DFT results

hexagonal GaN(10-10) on a L-Mg<sub>2</sub>NF(101) substrate was studied in r²SCAN+rVV10, where its ideal work of separation (W<sub>sep</sub>) equals 1.66 J/m2, its minimum atom–atom distance between film and substrate equals 2.03 Å and its potential step due to the interface dipole equals 2.41 eV.

Hf<sub>3</sub>V on an amorphous Al<sub>2</sub>O<sub>3</sub> substrate was studied in r2SCAN (remark: a learned potential made the glass; this method failed a lab check: effective work function on HfO₂), where its effective work function equals 3.60 eV.

Within HSE06 with r²SCAN's spin-orbit shift, the MoTeS/WSe<sub>2</sub> vdW heterojunction is found to have a theoretical energy gap of WSe<sub>2</sub> of 1.72 eV and a theoretical energy gap of MoTeS of 1.49 eV.

Within r2SCAN, an orthorhombic CoYSi<sub>2</sub>(111) slab (Cmcm, No. 63) (no spin) is found to have a surface energy σ of 1.62 J/m2.

Within a dielectric-dependent hybrid with spin–orbit coupling, the Ag<sub>0.5</sub>K<sub>0.5</sub>NbO<sub>3</sub>/BaTiO<sub>3</sub> heterojunction on a (001) SrTiO<sub>3</sub> substrate is found to have a valence band offset of Ag0.5K0.5NbO3 with respect to BaTiO3 of 0.112 eV, a theoretical energy gap of Ag0.5K0.5NbO3 of 2.59 eV and a theoretical energy gap of BaTiO<sub>3</sub> of 3.20 eV.

the orthorhombic NiSi(011)/orthorhombic Ag<sub>3</sub>PS<sub>4</sub>(110) contact was studied in r²SCAN+rVV10 with HSE06 band edges (remark: this method failed a lab check: a barrier's change between two metals on one substrate), where its n-type barrier height equals 0.935 eV and its p-type barrier height equals 1.36 eV.

the MgS<sub>0.25</sub>Se<sub>0.625</sub>Te<sub>0.125</sub>/Cd<sub>0.4375</sub>Hg<sub>0.5625</sub>S heterojunction on a (001) InP substrate was studied in HSE06 with spin–orbit coupling, where its conduction band offset of Cd0.4375Hg0.5625S with respect to MgS0.25Se0.625Te0.125 equals -1.86 eV, its valence band offset of MgS0.25Se0.625Te0.125 with respect to Cd0.4375Hg0.5625S equals -0.221 eV, its theoretical energy gap of MgS<sub>0.25</sub>Se<sub>0.625</sub>Te<sub>0.125</sub> equals 3.12 eV and its theoretical energy gap of Cd0.4375Hg0.5625S equals 1.04 eV.

Within r²SCAN+rVV10, zircon-type HfSiO<sub>4</sub>(100) on a tetragonal CdSnP<sub>2</sub>(101) substrate is found to have an ideal work of separation (W<sub>sep</sub>) of 0.615 J/m2, a minimum atom–atom distance between film and substrate of 2.37 Å and a potential step due to the interface dipole of -0.0956 eV.

Within r²SCAN+rVV10, bcc Nb(110) on a hexagonal CdSe(10-10) substrate is found to have a minimum atom–atom distance between film and substrate of 2.63 Å and a potential step due to the interface dipole of -0.200 eV.

Within r2SCAN, tetragonal Ir<sub>3</sub>Rh<sub>2</sub> (I4/mmm, No. 139) is found to have a B<sub>0</sub> of 340 GPa.

Within r²SCAN+rVV10, fcc Pt(100) on a rock-salt PaAs(100) substrate is found to have an ideal work of separation (W<sub>sep</sub>) of 4.33 J/m2, a minimum atom–atom distance between film and substrate of 2.53 Å and a ΔΦ (Pt relative to PaAs) of 2.44 eV.

Within r²SCAN+rVV10 with HSE06 band edges, a Ti(10-10) contact to 1L-antimonene (remark: the sheet didn't stay whole; this method failed a lab check: a barrier's change between two contacts, against spectra) is found to have an n-type barrier height of 1.12 eV and a p-type barrier height of 0.347 eV.

P63mc MoN(10-10) on F-43m GaP(110) was studied in r²SCAN+rVV10 (remark: this method failed a lab check: work of separation), where its ideal work of separation (W<sub>sep</sub>) equals 2.19 J/m2.

Within r²SCAN+rVV10 with HSE06 band edges, F-43m GaAs(110) on Fm-3m CaSe(100) is found to have a valence band offset of GaAs with respect to CaSe of 0.0919 eV and a conduction band offset of GaAs with respect to CaSe of -1.45 eV.

Within r²SCAN+rVV10 with HSE06 band edges, a Ti(10-11) contact to 1L-α-In<sub>2</sub>Se<sub>3</sub> (octahedral In down) (remark: the sheet didn't stay whole; this method failed a lab check: a barrier's change between two contacts, against spectra) is found to have an n-type barrier height of 0.104 eV and a p-type barrier height of 1.43 eV.

Within HSE06 with spin–orbit coupling, the Al<sub>0.9375</sub>In<sub>0.0625</sub>N/Ga<sub>0.9375</sub>Al<sub>0.0625</sub>N heterojunction on a (0001) GaN substrate (remark: this method failed a lab check: barrier for holes) is found to have a valence band offset of Al0.9375In0.0625N with respect to Ga0.9375Al0.0625N of -0.472 eV.

Within r2SCAN, PbSb2O6-type strontium metaantimonate (P-31m, No. 162) is found to have a crystal density of 5.42 g/cm3, an energy above the convex hull of competing phases of -104 meV atom⁻¹ and a cohesive energy per atom of 4.74 eV/atom.

bcc W(100) on a palmierite-type Ba<sub>3</sub>V<sub>2</sub>O<sub>8</sub>(01-12) substrate was studied in r²SCAN+rVV10 (remark: this method failed a lab check: work of separation), where its ideal work of separation (W<sub>sep</sub>) equals 1.60 J/m2.

Within r²SCAN+rVV10, tetragonal NbP(103) on a cubic BeSe(110) substrate (remark: this method failed a lab check: work of separation) is found to have an ideal work of separation (W<sub>sep</sub>) of 0.609 J/m2.

Zn0.125Cd0.875Se/CdS0.3125Se0.6875 on GaSb(110) was studied in HSE06 with spin–orbit coupling, where its conduction band offset of CdS<sub>0.3125</sub>Se<sub>0.6875</sub> with respect to Zn<sub>0.125</sub>Cd<sub>0.875</sub>Se equals -0.0322 eV, its valence band offset of Zn<sub>0.125</sub>Cd<sub>0.875</sub>Se with respect to CdS<sub>0.3125</sub>Se<sub>0.6875</sub> equals 0.109 eV, its theoretical energy gap of Zn<sub>0.125</sub>Cd<sub>0.875</sub>Se equals 1.40 eV and its theoretical energy gap of CdS<sub>0.3125</sub>Se<sub>0.6875</sub> equals 1.47 eV.

Within r2SCAN, RhGe in contact with Si(001) is found to have an interfacial energy γ of 0.305 J/m2.

Within r²SCAN+rVV10, Fm-3m Ba2MgWO6(110) on P42/mnm SnO2(100) is found to have an ideal work of separation (W<sub>sep</sub>) of 1.21 J/m2, a minimum atom–atom distance between film and substrate of 2.03 Å and a potential step due to the interface dipole of -2.17 eV.

the PdSe<sub>2</sub>/MoTe<sub>2</sub> vdW heterojunction was studied in HSE06 with r²SCAN's spin-orbit shift, where its theoretical energy gap of MoTe<sub>2</sub> equals 1.37 eV and its theoretical energy gap of PdSe<sub>2</sub> equals 2.25 eV.

rhombohedral RbLaO<sub>2</sub>(0001) on a hexagonal WS<sub>2</sub>(0001) substrate was studied in r²SCAN+rVV10, where its ideal work of separation (W<sub>sep</sub>) equals 0.273 J/m2, its minimum atom–atom distance between film and substrate equals 3.34 Å and its potential step due to the interface dipole equals -2.56 eV.

AuCu3-type TmIn<sub>3</sub>(100) on a cubic C(100) substrate was studied in r²SCAN+rVV10, where its minimum atom–atom distance between film and substrate equals 2.18 Å.

MnSi on an amorphous ZrO<sub>2</sub> substrate was studied in r2SCAN (remark: a learned potential made the glass), where its metal work function after separation from the dielectric equals 4.64 eV and its W<sub>sep</sub> (unrelaxed) equals 1.33 J/m2.

cubic LiBr(100) on a monoclinic Ga<sub>2</sub>O<sub>3</sub>(100) substrate was studied in r²SCAN+rVV10, where its ideal work of separation (W<sub>sep</sub>) equals 0.312 J/m2, its minimum atom–atom distance between film and substrate equals 2.06 Å and its potential step due to the interface dipole equals 0.0611 eV.

Within r²SCAN+rVV10 with HSE06 band edges, the chalcopyrite MgGeAs<sub>2</sub>(100)/cubic Li<sub>2</sub>Se(110) heterojunction is found to have a valence band offset of MgGeAs<sub>2</sub> with respect to Li<sub>2</sub>Se of 1.57 eV and a conduction band offset of MgGeAs<sub>2</sub> with respect to Li<sub>2</sub>Se of -0.597 eV.

the tetragonal FePt(101)/trigonal SiO<sub>2</sub>(10-10) contact was studied in r²SCAN+rVV10 with HSE06 band edges (remark: this method failed a lab check: a barrier's change between two metals on one substrate), where its n-type barrier height equals 3.92 eV and its p-type barrier height equals 3.95 eV.

a TiN(110) contact to 1L-Bi<sub>2</sub>Te<sub>3</sub> was studied in r²SCAN+rVV10, where its W<sub>ad</sub> (unrelaxed) equals 1.36 J/m2, its interfacial separation d<sub>int</sub> equals 2.52 Å, its work function Φ of the contact equals 3.10 eV and its E<sub>vac</sub>(with sheet) − E<sub>vac</sub>(without sheet) equals 1.14 eV.

Fm-3m Al(111) on Cmcm La3TaO7(110), fit 4 was studied in r²SCAN+rVV10 with HSE06 band edges (remark: this method failed a lab check: a barrier's change between two metals on one substrate), where its n-type barrier height equals 1.86 eV and its p-type barrier height equals 3.07 eV.

a NiSi<sub>2</sub>(111) contact to 1L-MoS<sub>2</sub> was studied in r²SCAN+rVV10 with HSE06 band edges (remark: this method failed a lab check: a barrier's change between two contacts, against spectra), where its n-type barrier height equals 0.531 eV and its p-type barrier height equals 1.55 eV.